According to r²SCAN+SOC, Lu2Ba3O7 in I4/mmm, No. 139 (P = 3 GPa) has a density of states within about 0.4 eV of the Fermi level of 0.781 states/eV per atom.

According to GGA-PBEsol, AlAuPd2 in P4/mmm, No. 123 has an elastic constant C13 of 163.5 GPa, an elastic constant C33 of 212.3 GPa, an elastic constant C44 of 82.44 GPa, a Poisson's ratio (Hill average) of 0.366, a longitudinal speed of sound in a polycrystal of 4.508 km/s and a transverse speed of sound in a polycrystal of 2.070 km/s.

At the r²SCAN level, Al2In2NP3 in Cm shows a formation energy of -0.44 eV per atom.

At the HSEsol level, Ge5SSe3Te in R3m shows a calculated smallest direct gap of 0.638 eV.

According to GGA-PBEsol, Ga4BAs5 in I-4m2, No. 119 (uniaxial strain ∥ [100]: +2%) has a lowest optical phonon at the zone centre (negative if imaginary) of 59.50 cm⁻¹.

According to HSE, Zn3Cd2S2Se3 in Imm2, No. 44 has a calculated band gap of 2.00 eV.

According to B1WC, PdBa2Se in R-3m, No. 166 has a calculated band gap of 1.44 eV.

At the HSE level, CsWBr6 (cesium hexabromotungstate(V)) in R-3m, No. 166 (+3% equibiaxial strain in (0001)) (remark: doubtful: the average over energy may be far from the value at the Fermi level itself, and can even change the other way) shows a density of states within about 0.2 eV of the Fermi level of 0.657 states/eV per atom.

In the lab, unstrained Pt3Mn (Cu3Au type, Pm-3m) shows an ordered moment of 3.6 μB (for Mn, 77 K, neutron diffraction and magnetization). At the HLE17 level, Cu3Au-type Pt3Mn (+1.6% equibiaxial strain in (110)) shows a density of states within about 0.2 eV of the Fermi level of 0.869 states/eV per atom, a mean Fermi velocity of 4.033 10⁵ m/s, a spin polarisation near the Fermi level of -12.99 % and a largest spin moment on one atom of 4.334 μB.

At the mBEEF level, AlIn2BAs4 in Amm2, No. 38 shows a formation energy of -0.15 eV per atom.

At the HSE level, Pb4CdSTe4 in R-3m (+1.6% biaxial strain in the (0001) plane) shows a strain normal to the (0001) plane of -1.679 %.

At the GGA-PBEsol level, GaTi2C in R3m, No. 160 shows a bulk modulus of 149 GPa.

At the HSE level, Cd2Zn4S2TeSe3 in C2 shows a calculated smallest direct gap of 1.934 eV.

At the r²SCAN level, Ba4SbAs in Cmcm shows a mean distance from Sb to its 9 nearest neighbours of 3.652 Å.

At the HSE level, IrC2 in Immm, No. 71 (with the lattice vectors of IrB2) shows a density of states within about 0.4 eV of the Fermi level of 0.340 states/eV per atom and a highest zone-centre vibration of the computed cell of 1071 cm⁻¹.

At the GGA-PBEsol level, AgCs2PBr6 in Fm-3m, No. 225 (remark: without LO-TO splitting) shows a highest zone-center phonon of 220 cm⁻¹.